Computed values

Sc2SiTe [R-3m, rhombohedral] by r2SCAN+rVV10 => net magnetic moment 0.00 μB/atom
Sn5Te6 [P-1, triclinic] by r2SCAN => net magnetic moment 0.00 μB/atom
Ga2Fe2SmLa3O12 [R32, rhombohedral] by r2SCAN (remark: 4f moments left out) => net magnetic moment 0.00 μB/atom
Hg4Se3S [I-42m] by r2SCAN+rVV10 => net magnetic moment 0.00 μB/atom